First-principles data

Task: estimate the PBEsol ΔSCF on r²SCAN+rVV10 geometries result for a surface Ta atom (bonded to 5 N, and to O of the adsorbate; 0.7 Å below the adsorbate-free surface's top heavy atom) beside intact adsorbed H2O on bare cubic TaN(100), distorted (coverage 0.65 per nm²) (remark: its lab check passed, but had no case like this; the thin slab distorts; the surface is metastable, as it has a lower form; the slab is probably too thin, so it may be 0.4 eV off; its calibration, in a metal, may not carry over; at best metastable, as a reacted form is lower).
Answer: core-level Ta 4f7/2 binding energy (from the Fermi level, calibrated to one measured line) 23.75 eV